Calculated properties

compound	symmetry	theory	result
Au4Ca3In2Zn2	P-3m1	r2SCAN	average QTAIM atomic volume of Ca 13.9 Å3; average QTAIM atomic volume of Au 31.3 Å3; average QTAIM atomic volume of Zn 18.9 Å3; average QTAIM atomic volume of In 23.9 Å3
C16H8BrClF3NO	P-1	r2SCAN+rVV10	average QTAIM atomic volume of F 15.0 Å3
Br12La7Tc	R-3	r2SCAN+rVV10	average QTAIM atomic volume of La 24.1 Å3; average QTAIM atomic volume of Tc 34.4 Å3; average QTAIM atomic volume of Br 40.9 Å3
Mo3Rh4	Immm	r2SCAN	average QTAIM atomic volume of Mo 13.3 Å3; average QTAIM atomic volume of Rh 15.2 Å3
BaGa2Si2Sr	P-3m1	r2SCAN	average QTAIM atomic volume of Ba 28.6 Å3; average QTAIM atomic volume of Sr 20.2 Å3; average QTAIM atomic volume of Ga 23.7 Å3; average QTAIM atomic volume of Si 27.7 Å3
Ga2LaPt2Sr	P-3m1	r2SCAN	average QTAIM atomic volume of Sr 19.4 Å3; average QTAIM atomic volume of La 21.2 Å3; average QTAIM atomic volume of Pt 30.6 Å3; average QTAIM atomic volume of Ga 19.6 Å3
BaIn3Pd	I4mm	r2SCAN	average QTAIM atomic volume of Ba 28.1 Å3; average QTAIM atomic volume of Pd 26.1 Å3; average QTAIM atomic volume of In 27.2 Å3
CaLa2Mg9	R-3m	r2SCAN	average QTAIM atomic volume of Ca 18.6 Å3; average QTAIM atomic volume of La 31.9 Å3; average QTAIM atomic volume of Mg 27.6 Å3